{"formula": "amorphous-phase Ga₂O₃", "case": "Ga atom (bonded to 5 O; to 4 O without the defect; 2.56 Å from the defect) at interstitial H (charge -1; as a hydroxyl; nearest metals Ga at 2.5 Å, Ga at 2.6 Å, Ga at 3.1 Å, Ga at 3.1 Å and Ga at 3.2 Å)", "xc": "HSE06 on r²SCAN geometries", "remark": "such values missed their lab check; a learned potential made the glass; metals trap two of the electrons; includes a lasting rearrangement of the glass", "C_Q (e²qQ/h) of ⁷¹Ga [MHz]": -17.1}
{"formula": "a-In–Ga–Zn–O with cation ratio In:Ga:Zn = 1:4:1", "case": "Ga atom (bonded to 4 O; 3.05 Å from the defect) at an O vacancy with one H 2.5 Å away (charge +1; as H on metal; the missing O was bonded to 3 Ga; the metals nearest to the vacant site are Ga at 1.8 Å, Ga at 2.2 Å, Ga at 2.3 Å, Zn at 2.8 Å and Ga at 3.1 Å)", "xc": "r2SCAN", "remark": "such values missed their lab check; a learned potential made the glass", "C_Q (e²qQ/h) of ⁷¹Ga [MHz]": -14.2, "asymmetry parameter of the nuclear quadrupole interaction": 0.26}
{"formula": "a-Ga-Zn-O (cation ratio Ga:Zn = 5:1)", "case": "Ga atom (bonded to 4 O; 3.96 Å from the defect) at interstitial H (charge -1; as H on metal; nearest metals Zn at 1.6 Å, Ga at 1.7 Å, Ga at 3.0 Å, Ga at 3.1 Å and Ga at 3.6 Å)", "xc": "HSE06 on r²SCAN geometries", "remark": "such values missed their lab check; a learned potential made the glass; usually not the lowest form at this charge", "C_Q (e²qQ/h) of ⁷¹Ga [MHz]": -23.8}
{"formula": "amorphous Ga-Zn oxide (Ga:Zn = 2:1)", "case": "Ga atom (bonded to 4 O; 2.62 Å from the defect) at interstitial H (charge +1; as a hydroxyl; nearest metals Ga at 2.4 Å, Zn at 2.4 Å, Ga at 2.6 Å, Ga at 3.1 Å and Ga at 3.3 Å)", "xc": "HSE06 on r²SCAN geometries", "remark": "such values missed their lab check; a learned potential made the glass", "C_Q (e²qQ/h) of ⁷¹Ga [MHz]": -13.5}
{"formula": "amorphous In-Ga oxide (In:Ga = 1:2)", "case": "Ga atom (bonded to 5 O; 3.81 Å from the defect) at an O vacancy holding two H (charge +2; as one H on metal and a hydroxyl; the missing O was bonded to 2 In and 1 Ga; nearest metals Ga at 1.9 Å, In at 2.7 Å, Ga at 3.0 Å, Ga at 3.2 Å and In at 3.4 Å)", "xc": "r2SCAN", "remark": "such values missed their lab check; a learned potential made the glass", "C_Q (e²qQ/h) of ⁷¹Ga [MHz]": 16.1, "asymmetry parameter of the nuclear quadrupole interaction": 0.33}
{"formula": "a-In-Ga-O (cation ratio In:Ga = 1:5)", "case": "Ga atom (bonded to 5 O; 3.65 Å from the defect) at an O vacancy with two H 3.9 and 4.1 Å away (charge 0; as two H on metals; the missing O was bonded to 3 Ga; the metals nearest to the vacant site are Ga at 2.1 Å, Ga at 2.1 Å, Ga at 2.8 Å, Ga at 2.9 Å and Ga at 2.9 Å)", "xc": "HSE06 on r²SCAN geometries", "remark": "such values missed their lab check; a learned potential made the glass; includes a lasting rearrangement of the glass; the sign means little, as η is near 1", "C_Q (e²qQ/h) of ⁷¹Ga [MHz]": -11.4}
{"formula": "amorphous In-Ga-Zn oxide (In:Ga:Zn = 2:3:1)", "case": "Ga atom (bonded to 4 O; 3.45 Å from the defect) at an O vacancy holding one H (charge +1; as H on metal; the missing O was bonded to 1 In, 1 Ga and 1 Zn; nearest metals In at 1.7 Å, Zn at 2.1 Å, Ga at 2.4 Å, In at 3.2 Å and In at 3.4 Å)", "xc": "LAK on r²SCAN geometries", "remark": "such values missed their lab check; a learned potential made the glass; includes a lasting rearrangement of the glass", "C_Q (e²qQ/h) of ⁷¹Ga [MHz]": -14.1}